r2SCAN gives α-MoGe$_{2}$ a crystallographic density D$_{x}$ of 8.50 g/cm3, an energy relative to competing phases of -75 meV per atom, a cohesive energy of the solid of 4.61 eV atom⁻¹ and an electronic DOS g(E$_{F}$) of 0.10 per eV per atom. Experiment gives MoGe2 (β, MoSi2 type, I4/mmm) a density of 8.91 g/cm³ (X-ray).
vdW-DF3-opt2 predicts that Ge$_{2}$OS (#2) has a crystallographic density D$_{x}$ of 4.18 g/cm3.
PBEsol gives CoB$_{3}$S$_{3}$ (#36) a crystallographic density D$_{x}$ of 4.06 g/cm3.
r2SCAN gives LaIr$_{2}$P (#180) a crystallographic density D$_{x}$ of 12.23 g/cm3, an energy relative to competing phases of -58 meV per atom, a cohesive energy of the solid of 6.49 eV atom⁻¹ and an electronic DOS g(E$_{F}$) of 0.25 per eV per atom.
r2SCAN gives hexagonal La$_{2}$O$_{3}$ (#164) a crystallographic density D$_{x}$ of 6.59 g/cm3, an energy relative to competing phases of -448 meV per atom and a cohesive energy of the solid of 6.95 eV atom⁻¹. Measurements on La2O3 (P-3m1) find a density of 6500 kg/m³ and a cohesive energy of 6.98 eV per atom (atomization enthalpy at 298 K, from measured heats, thermochemical cycle).
optB86b-vdW predicts that 3R-Lu$_{2}$CCl$_{2}$ has a crystallographic density D$_{x}$ of 7.15 g/cm3 and an energy relative to competing phases of -42 meV per atom.
r2SCAN+rVV10 gives SI$_{2}$O$_{6}$ (#15) a crystallographic density D$_{x}$ of 4.44 g/cm3, an energy relative to competing phases of -23 meV per atom and a cohesive energy of the solid of 3.28 eV atom⁻¹.
r2SCAN+rVV10 predicts that ottemannite Sn$_{2}$S$_{3}$ has a crystallographic density D$_{x}$ of 4.67 g/cm3, an energy relative to competing phases of -2 meV per atom and a cohesive energy of the solid of 3.75 eV atom⁻¹. When it is measured, the density is 4.87 g/cm³ (ottemannite, synthetic).
r2SCAN predicts that ThCr2Si2-type BaRh2As2 (I4/mmm) has a crystallographic density D$_{x}$ of 7.66 g/cm3, an energy relative to competing phases of -100 meV per atom, a cohesive energy of the solid of 4.66 eV atom⁻¹ and an electronic DOS g(E$_{F}$) of 0.65 per eV per atom.
r2SCAN predicts that AcRuGe$_{2}$ (#63) has a crystallographic density D$_{x}$ of 8.96 g/cm3, an energy relative to competing phases of 2 meV per atom, a cohesive energy of the solid of 5.10 eV atom⁻¹ and an electronic DOS g(E$_{F}$) of 0.32 per eV per atom.
r2SCAN gives Nb$_{3}$V$_{2}$Si$_{3}$ (#193) a crystallographic density D$_{x}$ of 6.56 g/cm3, an energy relative to competing phases of 20 meV per atom, a cohesive energy of the solid of 6.01 eV atom⁻¹ and an electronic DOS g(E$_{F}$) of 0.69 per eV per atom.
r2SCAN gives LaPtSb (#216) a crystallographic density D$_{x}$ of 9.47 g/cm3, an energy relative to competing phases of 43 meV per atom and a cohesive energy of the solid of 5.35 eV atom⁻¹.